First-principles data

Ga2CuIr2FeTi2 (space group No. 115), under biaxial strain of -1.5% in the (001) plane, other dimensions fixed | BEEF-vdW | magnetic moment per atom 0.14 μB per atom
Pt5FeCr6 (space group No. 71) | DFT (PBEsol) (remark: doubtful) | magnetic moment per atom 0.31 μB per atom
PdMn (space group No. 123), [001] axis strained by +1.5%, remaining dimensions unchanged | rSCAN | magnetic moment per atom 0.00 μB per atom
AgCo4Ru2 (space group No. 160), fixed Ru2Co4Cu cell | optPBE-vdW | magnetic moment per atom 0.72 μB per atom
SnCoTiLi (space group No. 216), fixed LiTiRhSn cell | DFT-LDA | magnetic moment per atom 0.00 μB per atom
Fe2CsAs2 (space group No. 139) | r2SCAN meta-GGA | magnetic moment per atom 0.61 μB per atom
VHf2TiO8 (space group No. 21) | r2SCAN meta-GGA | magnetic moment per atom 0.08 μB per atom
MnZrMg2N4 (space group No. 10) | r2SCAN meta-GGA | magnetic moment per atom 0.38 μB per atom
Co2RuHf3 (space group No. 164) | DFT (PBEsol) | magnetic moment per atom 0.27 μB per atom
Co8InGeAl6 (space group No. 69) | DFT (PBEsol) | magnetic moment per atom 0.10 μB per atom
InPt2Pu2 (space group No. 127) | PBEsol+SOC (remark: not the ground state) | magnetic moment per atom 1.83 μB per atom
Al4Pt2Cr (space group No. 166) | mBEEF | magnetic moment per atom 0.00 μB per atom
ZrFe6Ge4 (space group No. 166), 120-degree spin ordering | DFT (PBEsol) | magnetic moment per atom 0.00 μB per atom
Pd4Ni3Fe2 (space group No. 12) | r2SCAN meta-GGA | magnetic moment per atom 1.12 μB per atom
Ga5RhFe4 (space group No. 123) | rSCAN | magnetic moment per atom 0.76 μB per atom
Al4Fe3Mn2 (space group No. 164), external pressure of 12 GPa | PBEsol+SOC | magnetic moment per atom 0.64 μB per atom